Simulation summary

InAlSb2 in P-4m2 (+1.6% biaxial strain in the (001) plane, other dimensions held) was studied in MS0, where its total energy per atom referenced to zero strain equals 5.211 meV atom⁻¹ and its mean in-plane stress (negative in compression) equals 1.597 GPa. K2CaH3F in Immm (-0.5% biaxial strain in the (001) plane) was studied in DFT-PBEsol, where its total energy per atom referenced to zero strain equals 0.310 meV atom⁻¹ and its mean in-plane stress (negative in compression) equals -0.365 GPa.